DFT results

(010)-oriented monoclinic AlCu2Co surface (C2/m), 5.4 Å thick film
functional: r2SCAN+rVV10
work function: 4.2 eV

YTaN2O (Pnma), (001) surface, 11.0 Å film
functional: GGA-PBEsol
ionization potential: 5.1 eV

hexagonal Ga6Pd4Ca (P-6m2), Al_{Ga} center (11-fold site), doped with 8.33% aluminum
functional: r2SCAN meta-GGA
lattice constant a: 7.386 Å
lattice constant c: 3.948 Å
mean distance from the doped site to its 11 nearest neighbours: 2.798 Å
change in volume per atom: -0.315 %

Cu7Al (R-3m), (11-20) surface, 3.9 Å film
functional: r2SCAN meta-GGA
mean distance to the nearest neighbour: 2.440 Å
distance between the film's outermost nuclei: 3.079 Å
shortest distance between two atoms: 2.361 Å